Computed values

ordered BaMg₂Sn₀.₅Ge₁.₅ (P4̄m2)
functional: DFT-r2SCAN
optical dielectric constant (real part, 633 nm): 12
imaginary dielectric function ε_2(633 nm): 12

Mg4AgIn5 (P4/mmm)
functional: DFT-r2SCAN
optical dielectric constant (real part, 633 nm): -28
imaginary dielectric function ε_2(633 nm): 31

La₃Rh₂Ga₃ (C2/m)
functional: DFT-r2SCAN
optical dielectric constant (real part, 633 nm): -3.7
imaginary dielectric function ε_2(633 nm): 21

CoNiCuAl (F4̄3m)
functional: DFT-r2SCAN
optical dielectric constant (real part, 633 nm): -11
imaginary dielectric function ε_2(633 nm): 16

MgCu₅Zn₂ (Immm)
functional: DFT-r2SCAN
optical dielectric constant (real part, 633 nm): -17
imaginary dielectric function ε_2(633 nm): 13

Ag₅Al₂ (C2/c)
functional: DFT-r2SCAN
optical dielectric constant (real part, 633 nm): -11
imaginary dielectric function ε_2(633 nm): 11

AgPd₂AuO₄ (P2/m)
functional: DFT-r2SCAN
optical dielectric constant (real part, 633 nm): 4.2
imaginary dielectric function ε_2(633 nm): 15

TiTa3Co2 (Fmm2)
functional: DFT-r2SCAN
optical dielectric constant (real part, 633 nm): -1.9
imaginary dielectric function ε_2(633 nm): 28

Hf4TaN4 (I4/m)
functional: DFT-r2SCAN
optical dielectric constant (real part, 633 nm): -2.9
imaginary dielectric function ε_2(633 nm): 22

Sm₃Tl₅ (Cmcm)
functional: DFT-r2SCAN
optical dielectric constant (real part, 633 nm): -2.8
imaginary dielectric function ε_2(633 nm): 21

MgNiSn₂ (Cmmm)
functional: DFT-r2SCAN
optical dielectric constant (real part, 633 nm): 1.2
imaginary dielectric function ε_2(633 nm): 24

ScZn12 (I4/mmm)
functional: DFT-r2SCAN
optical dielectric constant (real part, 633 nm): 5.3
imaginary dielectric function ε_2(633 nm): 32